CuAuSe3S (P21/m)
functional: DFT-r2SCAN
volume: 21.7 Å³ per atom